DFT results

Calculations on Sc5SiTe5 (space group C2/m, monoclinic) with r²SCAN+SOC yield an average DOS within approximately ±0.4 eV of the Fermi level of 0.303 states/eV per atom.

Calculations on BaSrOsRhO6 (space group R3, rhombohedral) with OFR2 yield an average DOS within approximately ±0.4 eV of the Fermi level of 0.302 states/eV per atom, a spin polarisation in the vicinity of the Fermi level of 28.48 %, a maximum spin magnetic moment on a single atom of 1.664 Bohr magnetons and a formation energy referenced to the R-3 phases of Sr2OsRhO6 and Ba2OsRhO6 of 8.905 meV per atom.

Calculations on Ta substituting for Nb in HfNbTe4 (space group P-3m1) (1 in 4) with HSE06+D3(BJ) yield an average DOS within approximately ±0.4 eV of the Fermi level of 0.373 states/eV per atom.

Calculations on a neutral vacancy on the silver sublattice (site 2 of 3) in Au6Ag5Ge (space group Immm, orthorhombic) (36 atoms per supercell) with r²SCAN yield an average DOS within approximately ±0.4 eV of the Fermi level of 0.296 states/eV per atom.

Calculations on CoNiGe (space group Pmc21) with r²SCAN yield an average DOS within approximately ±0.4 eV of the Fermi level of 0.775 states/eV per atom.

With r²SCAN+SOC, we obtain for a neutral Sc-on-Rh antisite in MgScRhPt (space group F-43m) (32-atom cell) an average DOS within approximately ±0.4 eV of the Fermi level of 0.364 states/eV per atom.

Calculations on a neutral Zn-on-As antisite (5-fold site) in Ba2Pd4ZnAs3 (space group P-4m2) (30-atom cell) with PBEsol yield an average DOS within approximately ±0.4 eV of the Fermi level of 0.449 states/eV per atom.

Calculations on a palladium-for-ruthenium substitution in Mg2RuPt9 (space group P4/mmm, tetragonal) (substituted fraction x = 1/4) with mBEEF yield an average DOS within approximately ±0.4 eV of the Fermi level of 0.890 states/eV per atom.